Simulation summary

crystal, system, functional, remark, stable charge with the Fermi level at the VBM of amorphous InGaZnO4 [e], stable charge with the Fermi level at the CBM of amorphous InGaZnO4 [e]
Cu_Ga-H complex near the a-SiO2/a-InGaZnO4 interface, "in the amorphous InGaZnO4, 2.8 Å away from interface 1", r²SCAN, one site in one model; shallow levels aren't counted, 1, 0.00